First-principles data

Calculations on Ba3Ho2Cu2PtO10 (#12) with r2SCAN+U yield a largest sphere-integrated spin magnetic moment (4f moments omitted) of 0.63 μ_B.

Calculations on BaPrMn2O5 (P4/mmm) with r2SCAN+U yield a largest sphere-integrated spin magnetic moment (4f moments omitted) of 3.69 μ_B.

With DFT-r2SCAN, we obtain for pyrochlore dysprosium ruthenate a largest sphere-integrated spin magnetic moment (4f moments omitted) of 1.17 μ_B.

Calculations on Pr2Ir2O7 pyrochlore with DFT-r2SCAN yield a largest sphere-integrated spin magnetic moment (4f moments omitted) of 0.36 μ_B and an energy of the lowest competing magnetic order relative to the lowest altermagnetic order of -12 meV per magnetic atom.

With r2SCAN+U, we obtain for Tb2Cu(SO4)2(OH)4 (P21/c) a largest sphere-integrated spin magnetic moment (4f moments omitted) of 0.71 μ_B, an avg. spin splitting (VBM − 1 eV to VBM) of 0.011 eV, a mean spin splitting ⟨ΔE_s⟩ of the empty bands (lowest 1 eV) of 0.006 eV and an energy of the lowest competing magnetic order relative to the lowest altermagnetic order of 0.0 meV per magnetic atom.